Computed values

Compound  Symmetry  System  Functional  Remark  Result  observed
HfTi2VO8  Cm  -  DFT-PBE  -  mean nearest-neighbour (NN) distance of titanium for a coordination number of 5 1.968 angstrom; mean nearest-neighbour (NN) distance of hafnium for a coordination number of 5 2.028 angstrom  -
Ti4MoAl3  Cm  under -3% of biaxial strain in the (100) plane (on the ordered crystal's own axes)  DFT-r2SCAN  -  density of electronic states g(E) within roughly 0.4 eV on either side of the Fermi level 0.869 states/eV per atom  -
RuMo  R-3m  (11-20) slab, 5.5 Å film  DFT-PBEsol  doubtful: it includes the strain energy of another functional's geometry  E_surf 2.99 J m-2  -
ScH2Cl  P6/mmm  (11-20) slab, 3.6 Å film  DFT (LDA)  -  E_surf 0.65 J m-2  -
Na2PtH6  Fm-3m  (110) slab, 5.1 Å film  DFT-r2SCAN  -  E_surf 0.30 J m-2  -
moganite (SiO2)  -  (001) slab, 10.3 Å film  DFT-r2SCAN  -  VBM depth below vacuum 6.99 eV  SiO2 (amorphous): ionisation energy = 9.4 eV
Al3SbP2  Cc  neutral antisite Sb on the Al sublattice (SbAl) (site 1 of 3), 36-atom cell  DFT-r2SCAN  -  theoretical max. energy gap near EF 0.585 eV; theoretical electronic gap between occupied and empty levels 0.079 eV  -
YSc4N5  C2/m  neutral N vacancy (VN) (next to 4 Sc and 2 Y), 30-atom cell, from the pure elements  DFT-PBE  -  formation energy 3.16 eV  -
Ti2Ag  I4/mmm  neutral antisite Ag on the Ti sublattice (AgTi), 27-atom cell, Ag-rich  PET-OMAD-S (machine-learned potential)  -  formation energy 0.56 eV  -
4H-BaRuO3  -  Sb at the Ru position (SbRu), 1 in 8  DFT-PBEsol  -  density of electronic states g(E) within roughly 0.4 eV on either side of the Fermi level 0.541 states/eV per atom  -
InGaNSb  R3m  -  DFT-PBEsol  doubtful  average electron speed at the Fermi level 4.108 10⁵ m/s  -
PtS2  P-3m1  isolated sheet, 1 layer  optB88-vdW  -  CBM depth below vacuum 4.87 eV  -
fcc Ag  -  neutral N interstitial defect (N_i), 27-atom cell  rev-vdW-DF2  doubtful  density of electronic states g(E) within roughly 0.4 eV on either side of the Fermi level 0.326 states/eV per atom  -
NbSiAs  P4/nmm  -  PW91  -  density of electronic states g(E) within roughly 0.4 eV on either side of the Fermi level 0.233 states/eV per atom  -
CoPdNi  P3m1  (11-20) surface, 6.6 Å film  MACE-MPA-0 (machine-learned potential)  -  E_surf 1.80 J m-2  -
CaMg2Bi2  P-3m1  (0001) slab, 7.6 Å film  HSE06@PBE  -  CBM depth below vacuum 2.86 eV  -